{"formula": "monoclinic Cr2GaO8Rb", "sg": "C2/m", "xc": "r2SCAN", "V/N [A^3/atom]": 16}
{"formula": "hexagonal cesium nickel fluoride", "sg": "P63/mmc", "xc": "HSE06", "calculated minimum direct band gap [eV]": 6.16}
{"formula": "orthorhombic Er7Po2Si2", "sg": "Imm2", "xc": "r2SCAN", "formation energy per atom [eV per atom]": -0.8}
{"formula": "cubic BeN2Sc6Zn", "sg": "Fm-3m", "xc": "r2SCAN", "compression modulus [GPa]": 114}